Simulation summary

ωB97X-D3(BJ) run on gas-phase insertion WH2Cp2 + GeH2 → WH(GeH3)Cp2 finished: separation in the product of the tungsten and hydrogen atoms whose bond was cleaved = 3.54 Å, W–H Mayer bond order in the product (broken bond) = 0.00, newly formed W–Ge bond distance in the product = 2.58 Å, W–Ge Mayer bond order in the product (new bond) = 0.94, newly formed Ge–H bond distance in the product = 1.56 Å, Ge–H Mayer bond order in the product (new bond) = 0.93